Simulation summary

Q: What does r2SCAN with spin–orbit coupling give for electrons as charge carriers in orthorhombic HfAl$_2$O$_5$ (space group Cmcm)?
A: The maximum S²σ/τ at 300 K is 15 ×10¹⁰ W/(m K² s), the maximum S²σ/τ at 600 K is 29 ×10¹⁰ W/(m K² s) and the maximum S²σ/τ at 900 K is 40 ×10¹⁰ W/(m K² s).